Simulation summary

1. AlTaO4 in Cmmm, -1% biaxial strain in the (100) plane: GGA-PBE (remark: without LO-TO splitting) highest Γ-point phonon frequency 833 cm^-1
2. GeSnO4 in P2_1/c, +1.6% biaxial strain in the (001) plane: GGA-PBE ΔE vs. the undeformed cell 4.936 meV/atom, average in-plane stress (tensile positive) 4.289 GPa
3. InSc3N4 in P-43m: GGA-PBE (remark: doubtful: the differences between the cells may be largely numerical noise or rounding) CBM effective mass 0.32 m_0
4. InGaPBi in Cm: GGA-PBEsol ρ_calc 6.279 g cm⁻³, nearest-neighbor distance averaged over all atoms 2.506 Å, lattice constant a 14.23 Å, b lattice parameter 4.275 Å, cell parameter along the c axis 12.29 Å, lattice angle β of the conventional cell 115.7 °
5. CaF2-type nickel disilicide, +1.5% biaxial strain in the (001) plane: GFN1-xTB (tight binding) ΔE vs. the undeformed cell -0.223 meV/atom, average in-plane stress (tensile positive) 0.150 GPa
6. CdPbSe2 in P-6m2: GGA-PBE (remark: doubtful) average DOS within approximately ±0.2 eV of the Fermi level 0.269 states/eV per atom
7. iridium dioxide, 2D sheet: r2SCAN meta-GGA WF 6.67 eV
8. ZrTaNb2N4 in P4/mmm: GGA-PBE average DOS within approximately ±0.2 eV of the Fermi level 0.444 states/eV per atom
9. Cu2Mn3O5 in R-3m: GGA-PBE enthalpy of formation -1.01 eV per atom
10. InGaPSb in R3m, -1.6% uniaxial strain along [0001]: revPBE+D3 ΔE vs. the undeformed cell 2.361 meV/atom, uniaxial stress (tension positive) -1.694 GPa
11. SnSc2NiO6 in P-6m2: GGA-PBEsol average volume per atom 11.6 Å^3/atom
12. zinc-blende SiGe in F-43m: WC directionally averaged hole effective mass (harmonic mean) 0.143 m_0, isotropic shear modulus μ (Hill approximation) 56.36 GPa, E_VRH 137.5 GPa, elastic stiffness constant C11 137.9 GPa, elastic stiffness constant C12 53.79 GPa
13. Al6Ga3Cr3Si in P6_3/mmc: GGA-PBE enthalpy of formation -0.15 eV per atom
14. Ti3ZrSi3Ge in Pm, -1.6% biaxial strain in the (001) plane: PET-OMat-S (machine-learned potential) ΔE vs. the undeformed cell 6.474 meV/atom, average in-plane stress (tensile positive) -4.100 GPa
15. ZnSnO2 in P4/nmm: rev-vdW-DF2 average volume per atom 15.1 Å^3/atom
16. SnZrS2Se2, 2D sheet, +2% uniaxial strain along a shortest lattice vector: HSE03 (remark: doubtful) ionization potential 6.54 eV
17. vacancy-ordered double perovskite K2PtBr6 in Fm-3m: TPSS enthalpy of formation -1.06 eV per atom; vs experiment: formation enthalpy -1021.3 kJ/mol (298 K)
18. AlInSb2 in P-4m2, at 4 GPa: GGA-PBEsol lowest ω_opt(Γ) (< 0 if imaginary) 31.58 cm^-1
19. Sn3Ge4Si3 in Cm, -0.8% biaxial strain in the (100) plane: GGA-PBE ΔE vs. the undeformed cell 1.455 meV/atom, average in-plane stress (tensile positive) -1.030 GPa
20. Pt3NiSi4 in Pm, +1.2% biaxial strain in the (001) plane: GGA-PBE longest center-to-vertex distance in the Ni coordination polyhedron 2.867 Å, out-of-plane strain ε⊥ for the (001) orientation -1.177 %
21. Zn2HgSeTe2 in P3m1, +4.5% biaxial strain in the (10-10) plane, other dimensions held: PET-OMAD-S (machine-learned potential) (remark: without LO-TO splitting) highest Γ-point phonon frequency 182 cm^-1
22. InAlAg2Te4 in I-4: r2SCAN meta-GGA lattice constant a 6.442 Å, cell parameter along the c axis 12.47 Å, ρ_calc 5.571 g cm⁻³, nearest-neighbor distance averaged over all atoms 2.699 Å, distance from aluminum to the closest atom in its first coordination shell 2.637 Å, longest center-to-vertex distance in the Al coordination polyhedron 2.637 Å
23. silicon dioxide in Cc: HSE06@PBE calculated bandgap energy 7.42 eV; vs experiment: SiO2 (phase not stated): band gap 8.95 eV
24. Ni6YCeB4 in P6/mmm: GGA-PBEsol enthalpy of formation -0.44 eV per atom